Crystal	Space group	System	Method	Remark	Result
Cr3 S2 Te2	C2/m	-	r2SCAN meta-GGA	-	V/N 21.6 Å3/atom
In1 Se3 Y1	R3m	-	r2SCAN+rVV10	-	ΔE_f -1.41 eV per atom
Mg2 O5 Te1	C2/c	-	AFQMC on the volume (with the RPA's size correction)	-	AFQMC bulk modulus 140.1 GPa; AFQMC equilibrium volume 11.05 Å3/atom; ΔV/V (AFQMC − DFT) -0.3 %
(101̄2)-oriented Au3 Ga2 Mg1 surface	P3̄m1	-	r2SCAN meta-GGA	perhaps lowered by a distortion	E_surf 0.39 J m⁻²
Cs2 F6 V1	Cmcm	-	r2SCAN+U	the magnetic order is undecided	magnetic moment 0.11 μB per atom
lithium calcium germanate	I4̄2m	-	HSE06 hybrid DFT	-	calculated minimum direct band gap 6.23 eV; calculated E_g (with SOC) 6.17 eV
chalcopyrite cadmium tin diarsenide	-	-	the relaxation of a second structure type (r2SCAN+rVV10)	-	DFT energy gap shift ΔE_g (initial phase → α-NaFeO₂-type polymorph) 0.00 eV; volume change on transformation to the α-NaFeO₂-type structure -19.7 %
YAu3Ga2	Pnma	-	r2SCAN meta-GGA	-	min ω_opt(Γ) 4 cm^-1; maximum zone-center phonon frequency without the nonanalytic correction 248 cm^-1
Ag2 Mn1 O8 Sr1 V2	C2/c	-	r2SCAN+U	-	bulk elastic modulus 58 GPa
F8 K2 Ni3	C2/m	-	r2SCAN+U	the magnetic order is undecided	magnetic moment 0.46 μB per atom
Fe11 Ga13 O32	P1̄	-	r2SCAN+U	-	modulus of rigidity 78 GPa; Young's modulus E 207 GPa
Li4SrP2	R-3m	(0001) surface	r2SCAN meta-GGA	-	E_surf 0.52 J m⁻²
(102)-oriented B10 F12 surface	I4₁/a	-	r2SCAN+rVV10	-	E_surf 0.14 J m⁻²
La1 Mg2 Pd1	Cmcm	-	r2SCAN meta-GGA	-	crystal density 5.13 g/cc; energy above the convex hull of competing phases -29 meV per atom; cohesive energy (E_coh) 3.40 eV per atom; density of states at the Fermi level 0.52 per eV per atom
ZrIr	Cmcm	-	r2SCAN meta-GGA	-	energy released on H₂ uptake 0.60 eV per molecule; H₂ uptake by weight in the first reaction step 0.36 %
(105)-oriented Ge2 Ru2 Th1 surface	I4/mmm	-	r2SCAN meta-GGA	-	E_surf 1.52 J m⁻²